Simulation summary

Task: estimate the CHGNet 0.3.0 (machine-learned potential) result for Sn6S5Se (space group C2/m).
Answer: volume per atom 26 A^3/atom